First-principles data

an extra Ir atom in borosilicate glass with four B to 15 Si, charge +3, mean over cells' lowest sites by r²SCAN (remark: this method missed its lab check; the glass is a bond-switching model) -> nearest-neighbour distance from Ir 2.08 Å
niobium in #229, Ir on Nb's site at the 1/2⟨111⟩ edge dislocation, Burgers vector 1/2⟨111⟩, line along ⟨112⟩, glide plane (110), one defect per 8.0 Å of line by GGA-PBEsol -> Ir nearest-neighbour distance at the dislocation core 2.53 Å, Loewdin partial charge of the iridium atom at the dislocation core 0.28 e, distance of the lowest-energy site from the dislocation core centre 0.9 Å, excess Voronoi cell volume at its preferred segregation site in the solute-free core -3.1 %
Ir interstitial in a-GeO2, charge +2, mean over cells' lowest sites by r²SCAN (remark: this method missed its lab check; a learned potential made the glass) -> nearest-neighbour distance from Ir 1.96 Å
Ir interstitial in a-Si4O5N2, charge +1, mean over cells' lowest sites by r²SCAN (remark: this method missed its lab check; a learned potential made the glass) -> nearest-neighbour distance from Ir 1.90 Å
platinum in #225, Ir on Pt's site at the 1/2⟨110⟩ 60° dislocation, Burgers vector 1/2⟨110⟩, line along ⟨110⟩, glide plane (111), one defect per 8.3 Å of line by GGA-PBEsol -> shortest interatomic distance to Ir in the bulk crystal 2.75 Å, net charge on the iridium atom from Löwdin population analysis, in the bulk 0.16 e